Calculated properties

Sn2Pd3Sc2 [No. 160] by OFR2 → formation energy from the elements -0.86 eV per atom
Hf2Zr4Ga3N3 [P1] by PET-OMAD-S (machine-learned potential) → formation energy from the elements -1.26 eV per atom
ordered ZrS0.5Se0.5Te [No. 44] by HSE06 → formation energy from the elements -1.14 eV per atom
GaFe3N [No. 221] by MS0 (remark: doubtful: a missing or small moment may come from starting with too little spin, or none) → formation energy from the elements 0.08 eV per atom